DFT results

## adsorbed CH₂CCHCH on Ru(101̄5)
r2SCAN+rVV10//rev-vdW-DF2 results
remark: the same calculation in rev-vdW-DF2 missed its lab check
formation energy relative to CH₄(g) and H₂(g): 3.08 eV

## CCHCHCHCHO adsorbed on Rh(211)
r2SCAN+rVV10//rev-vdW-DF2 results
remark: the same calculation in rev-vdW-DF2 missed its lab check; the slab's lower magnetic state isn't used
formation energy w.r.t. CH₄(g) + H₂O(g) + H₂(g): 4.48 eV

## substitutional F on the O site in amorphous Ga-Zn-O (Ga:Zn = 5:1), site: O, original coordination: 3 Ga (1.83, 1.86, 1.93 Å), Fermi level: CBM, reference states: ½F₂ and ½O₂
DD-PBE0 results
remark: a learned potential made the glass; not checked against measurements; one site in one model; the ion has left its site, so it's more like an interstitial near a neutral vacancy
formation energy of the defect in the -1 charge state: 0.45 eV

## interstitial H near the interface of SiO₂ with the polar 4H-SiC faces, (0001) and (000-1), 7.0 Å into the 4H-SiC from interface 2, the C face, (000-1), of 4H-SiC against SiO2, bonded to 1 C + 1 Si at charge +1, bonded to 4 Si at charge -1, Fermi level at the VBM of 4H-SiC, against H2 molecules
DFT (r2SCAN) results
remark: one site in one model; not checked against measurements
formation energy, charge state +1: 0.99 eV
formation energy, charge state 0: 3.03 eV
formation energy, charge state -1: 3.78 eV

## a-In-Ga-O (In:Ga = 1:2) containing an O_i defect, site that forms a peroxide in charge state 0, with O–Ga bond lengths of 1.88 and 2.12 Å for one O and 2.00 and 2.01 Å for the other, EF at the CBM, referenced to ½O₂
DD-PBE0 results
remark: a learned potential made the glass; not checked against measurements, and a related check on crystals missed; a single hole may be bound too weakly; one site in one model; includes a lasting rearrangement of the glass
formation energy of the defect in the -1 charge state: -0.87 eV

## H atom in an interstitial position near the boundary between monoclinic HfO₂(001) and amorphous SiO₂, 3.4 Å into the amorphous SiO2 from interface 2, bonded to 1 O at charge +1, bonded to 1 Si at charge -1, Fermi level at the VBM of monoclinic HfO2, against H2 molecules
DFT (r2SCAN) results
remark: one site in one model; not checked against measurements
formation energy, charge state 0: 2.38 eV
formation energy, charge state -1: 4.22 eV

## molecular O₂ interstitial defect in low-density a-InGaZnO₄ (5.24 g/cc), at the edge of a void, where it stays an S = 1 O₂ molecule at net charge 0, neither O attached to a metal, electron chemical potential at the CBM, O₂ gas reservoir
HISS results
remark: a learned potential made the glass; not checked against measurements, and a related check on crystals missed; without dispersion; one site in one model
formation energy of the defect in the 0 charge state: 0.11 eV
formation energy of the defect in the -1 charge state: -0.67 eV
formation energy of the defect in the -2 charge state: -1.44 eV

## TiCl2 adsorbed on Si-terminated C49-TiSi2(021) (axes a < c < b)
rev-vdW-DF2 results
remark: this method missed its lab check
energy of formation from Ti(s), HCl(g) and H₂(g): -3.82 eV

## Ti (space group P63/mmc), neutral Ti vacancy
RPBE on r2SCAN geometries results
remark: not checked against measurements
E_form: 2.08 eV

## atomic N adsorbed on Ni-terminated δ-Ni2Si(100) (axes b < a < c)
rev-vdW-DF2 results
remark: this method missed its lab check
formation energy relative to NH₃(g) and H₂(g): 0.91 eV

## an O vacancy near the interface of HfO2/SiO2 on Si(001), 2.7 Å into the amorphous HfO2 from interface 2, the first interface of SiO2 with HfO2, at a site bonded to 3 Hf, Fermi level at the VBM of Si, against O2 molecules
HISS results
remark: one site in one model; a lower structure may be missing; not checked against measurements
formation energy, charge state +2: 5.20 eV

## molecular O₂ trapped interstitially in an amorphous In/Ga/Zn oxide, In:Ga:Zn = 3:2:1, at the edge of a void, where it stays an S = 1 O₂ molecule at net charge 0, neither O attached to a metal, electron chemical potential at the CBM, O₂ gas reservoir
HSE06 (relaxed in HSE06) results
remark: a learned potential made the glass; not checked against measurements, and a related check on crystals missed; without dispersion; one site in one model
formation energy of the defect in the 0 charge state: 0.45 eV
formation energy of the defect in the -1 charge state: 0.64 eV

## TiCp(NH) adsorbed on N/Ti-terminated TiN(100)
r2SCAN+rVV10//rev-vdW-DF2 results
remark: the same calculation in rev-vdW-DF2 missed its lab check
formation energy relative to Ti(s), CH₄(g), NH₃(g) and H₂(g): 3.91 eV

## adsorbed SiHCl on Ir(111)
r2SCAN+rVV10//rev-vdW-DF2 results
remark: the same calculation in rev-vdW-DF2 missed its lab check
formation energy w.r.t. SiH₄(g) + HCl(g) + H₂(g): -3.15 eV

## adsorbed MoHO₂Cl on Mo(110)
RPBE//rev-vdW-DF2 results
remark: the same calculation in rev-vdW-DF2 missed its lab check
formation energy relative to Mo(s), HCl(g), H₂O(g) and H₂(g): -3.01 eV

## one N atom replacing one O atom in amorphous In-Ga-Zn oxide (In:Ga:Zn atomic ratio 1:4:1), site: O, original neighbors: Ga 1.82 Å, Ga 2.03 Å, Ga 2.18 Å, In 2.34 Å, Fermi level: CBM, reference states: ½N₂ and ½O₂
hybrid DFT (HSE06) results
remark: a learned potential made the glass; not checked against measurements, and a related check on crystals missed; one site in one model
formation energy of the defect in the +1 charge state: 6.22 eV
formation energy of the defect in the -1 charge state: 3.29 eV